DFT results

At the HISS level, a F–vacancy defect pair (Fᵢ–v_Si) in 4H-carborundum (on the hexagonal site of Si, net spin 1 μB at charge 0 and 2 μB at charge -1) (remark: the spin is unsure; may be a broken-symmetry spin state; such values missed their lab check) shows an emission width at 0 K (electron capture at charge 0) of 0.28 eV and an emission width at 0 K (hole capture at charge -1) of 0.41 eV. At the DD-r²SCAN level, a vacancy–Be defect pair (v_N–Be_Ga) in α-gallium(III) nitride (net spin 1 μB at charge +1 and 0 μB at charge 0) (remark: one charge is never the lowest (negative U); such values missed their lab check) shows an emission width at 0 K (electron capture at charge +1) of 0.42 eV. According to DD-r²SCAN, Os at the Al position (Os_Al) in wurtzite aluminium nitride [P6₃mc] (net spin 1 μB at charge 0 and 2 μB at charge -1) (remark: such values missed their lab check) has an emission width at 0 K (electron capture at charge 0) of 0.55 eV and an emission width at 0 K (hole capture at charge -1) of 0.54 eV. According to HISS, Sb on Si's site next to interstitial Si in diamond cubic Si [Fd-3m] (net spin 0 μB at charge +1 and 1 μB at charge 0, in a metastable form at charge +1) (remark: it has rearranged away from the named sites; such values missed their lab check) has an emission width at 0 K (electron capture at charge +1) of 0.06 eV and an emission width at 0 K (hole capture at charge 0) of 0.06 eV. At the DD-r²SCAN level, a H–Ta defect pair (Hᵢ–Ta_Hf) in monoclinic hafnium dioxide (net spin 0 μB at charge +2 and 1 μB at charge +1, in a metastable form at charge +1) (remark: one charge is never the lowest (negative U); the pair isn't bound at some charges; the host also self-traps holes; such values missed their lab check) shows an emission width at 0 K (hole capture at charge +1) of 0.58 eV. According to DD-r²SCAN, C at the O position (C_O) in ordered Hf₀.₅Zr₀.₅O₂ [Pc] (on the O site with 2 Hf + 2 Zr neighbours at a mean 2.19 Å, and after taking an electron on the O site with 2 Hf + 2 Zr neighbours at a mean 2.19 Å, net spin 0 μB at charge +4 and 1 μB at charge +3, in a metastable form at charge +3) (remark: it has rearranged away from the named sites; the host also self-traps holes; such values missed their lab check) has an emission width at 0 K (hole capture at charge +3) of 0.49 eV. According to DD-r²SCAN, a H–vacancy defect pair (Hᵢ–v_O) in alpha-quartz silicon dioxide [P3₂21] (net spin 0 μB at charge +3 and 1 μB at charge +2) (remark: one charge is never the lowest (negative U); the pair isn't bound at some charges; an unsure charge correction; such values missed their lab check) has an emission width at 0 K (hole capture at charge +2) of 0.71 eV. At the hybrid DFT (HSE06) level, Ag at the Zn position (Ag_Zn) in zinc-blende ZnS [F-43m] (net spin 1 μB at charge 0 and 0 μB at charge -1) (remark: such values missed their lab check) shows an emission width at 0 K (electron capture at charge 0) of 0.20 eV and an emission width at 0 K (hole capture at charge -1) of 0.17 eV. According to DFT (r2SCAN), a H–Si defect pair (Hᵢ–Si_Al) in alpha-aluminium oxide (net spin 1 μB at charge -1 and 0 μB at charge -2, in a metastable form at charge -1) (remark: it has rearranged away from the named sites; such values missed their lab check) has an emission width at 0 K (hole capture at charge -2) of 0.86 eV. According to DFT (r2SCAN), C at the La position (C_La) in A-lanthanum(III) oxide (net spin 1 μB at charge -4 and 0 μB at charge -5) (remark: the same atoms are lower as another defect; an unsure charge correction; the host also self-traps holes; such values missed their lab check) has an emission width at 0 K (hole capture at charge -5) of 0.41 eV. At the hybrid DFT (HSE06) level, Pd at the In position (Pd_In) in ZB indium(III) phosphide (net spin 3 μB at charge 0 and 2 μB at charge -1) (remark: the spin is unsure; such values missed their lab check) shows an emission width at 0 K (electron capture at charge 0) of 0.13 eV and an emission width at 0 K (hole capture at charge -1) of 0.13 eV. At the HISS level, a N vacancy defect (v_N) in cubic boron nitride [F-43m] (net spin 1 μB at charge 0 and 0 μB at charge -1) (remark: a lower electronic state was found; such values missed their lab check) shows an emission width at 0 K (hole capture at charge -1) of 0.92 eV.